Q: What does RPBE//r²SCAN+rVV10 give for the reaction BH3(g) + H* → BH2* + H2(g) (exchange with a surface group; the two bonds swap partners) at a surface Si atom on Si(001)-(2×1):H at an in-plane strain of +1.5% (2.44 nm² simulation cell) (remark: not checked against measurements)?
A: The adsorption energy of the reactant before it reacts (negative values mean binding) is -0.49 eV, the reaction energy with both reactants and products at infinite separation is 0.11 eV, the reaction energy from separated reactants to adsorbed products, before desorption is 0.15 eV and the desorption energy of the gas-phase product is -0.04 eV.